LDA predicts that MnHf$_2$O$_3$ [No. 190] (remark: doubtful) has a spin polarization near E$_F$ of 53.27 %.
r2SCAN gives a neutral V_Ba center in RhMnBaP₂ [I-4m2, no. 119] (25-atom cell) (remark: doubtful) a spin polarization near E$_F$ of -10.75 %, a net spin magnetisation per cell of 7.402 Bohr magnetons and a largest atomic spin magnetic moment of 2.238 Bohr magnetons.
HSE06 predicts that a Sb$_{Cu}^{×}$ center in CuEuSb [No. 194] (24-atom simulation cell) has a spin polarization near E$_F$ of 48.74 %, a net spin magnetisation per cell of 56.13 Bohr magnetons and a largest atomic spin magnetic moment of 6.973 Bohr magnetons.
PBEsol predicts that Ti5RhCo4 [P4/mmm] has a spin polarization near E$_F$ of 6.59 %, a Hill shear modulus of 52.74 GPa, a Young's modulus (Voigt–Reuss–Hill average) of 144.5 GPa, a second-order elastic constant C$_{11}$ of 247.5 GPa, a second-order elastic constant C$_{12}$ of 132.9 GPa and a second-order elastic constant C$_{13}$ of 166.4 GPa.
r2SCAN gives S substituting for N (site 7 of 7) in Zr4V3N7 [R3m] (14.3% S) a spin polarization near E$_F$ of 49.57 % and a largest atomic spin magnetic moment of 1.779 Bohr magnetons.
r2SCAN predicts that the (010) surface plane of Co$_5$Cr [No. 8] (6.2 Å thin film) (remark: doubtful: the cells may be in different spin or electronic states, so their differences needn't come from the stated change) has a spin polarization near E$_F$ of -39.93 % and a largest atomic spin magnetic moment of 3.647 Bohr magnetons.
r²SCAN+rVV10 gives the (11$\bar{2}$0) surface plane of FeVSb [No. 194] (8.7 Å thin film) (remark: doubtful: the run may have ended in a false, metastable or unconverged electronic or spin state) a spin polarization near E$_F$ of 6.27 %.
r2SCAN gives a neutral Co vacancy in CaCo4P2 [P42/mnm] (28-atom cell) (remark: doubtful) a spin polarization near E$_F$ of -19.97 % and a largest atomic spin magnetic moment of 1.546 Bohr magnetons.
r²SCAN+rVV10 gives the (110) surface plane of SnVS$_4$ [No. 74] (7.4 Å thin film) (remark: doubtful) a spin polarization near E$_F$ of 22.10 %.
r2SCAN gives a Fe$_{Al}$ center (site 1 of 7) in Al$_7$Ni$_4$Co$_3$ [No. 99] (14.3% Fe-doped) a spin polarization near E$_F$ of -14.31 % and a largest atomic spin magnetic moment of 3.166 Bohr magnetons.
HISS predicts that the (100) surface plane of NiPt$_4$Fe$_4$ [No. 139] (4.0 Å thin film) (remark: doubtful) has a spin polarization near E$_F$ of -50.55 %.
r2SCAN predicts that Rb2LiVBr6 [P-3m1] has a spin polarization near E$_F$ of 99.99 % and a largest atomic spin magnetic moment of 1.955 Bohr magnetons.
r²SCAN+rVV10 predicts that the (110) surface plane of Ni$_4$CoFe$_5$ [No. 123] (5.2 Å thin film) (remark: doubtful) has a spin polarization near E$_F$ of -60.00 %.
PBEsol predicts that the (110) surface plane of Ni$_4$CoFe [No. 25] (6.0 Å thin film) (remark: doubtful) has a spin polarization near E$_F$ of -68.53 %.
r2SCAN predicts that a (0001)-oriented slab of Co$_2$Se$_3$ (approximately 10 Å thick, with Cr on the outermost Co sites) has a spin polarization near E$_F$ of 57.58 %.
r2SCAN predicts that a (101) film of Cu2Al5 (about 8 Å thick, with Co for the outermost Cu) has a spin polarization near E$_F$ of -6.02 %.